Simulation summary

[DFT-r2SCAN] monoclinic Sr9Cu2Zn4O14 (C2/m, #12): 1D u_rms(Sr) at 298 K = 0.084 Å, 1D u_rms(Cu) at 298 K = 0.090 Å, 1D u_rms(Zn) at 298 K = 0.080 Å, 1D u_rms(O) at 298 K = 0.092 Å
[DFT-r2SCAN] monoclinic Ca2(O2)F2 (C2/m, #12): mean vibrational wavenumber of the Ca sublattice = 232 cm-1, mean vibrational wavenumber of the O sublattice = 392 cm-1, mean vibrational wavenumber of the F sublattice = 273 cm-1
[DFT-r2SCAN] orthorhombic RaAl4S7 (Pmn21, #31): ω_max = 555 cm-1, ⟨ω_ph⟩ = 260 cm-1, Debye temperature from the first moment of the phonon density of states = 499 K, largest phonon band gap = 22 cm-1, phonon zero-point energy E_ZP = 48.4 meV/atom, c_v at 298 K = 0.457 kJ/(kg K)
[r2SCAN+SOC] rhombohedral Sc3GaO6 (R-3, #148), n-type conduction: maximum power factor per unit relaxation time (PF/τ) at 300 K = 14 ×10¹⁰ W/(m K² s), maximum power factor per unit relaxation time (PF/τ) at 600 K = 19 ×10¹⁰ W/(m K² s), maximum power factor per unit relaxation time (PF/τ) at 900 K = 23 ×10¹⁰ W/(m K² s)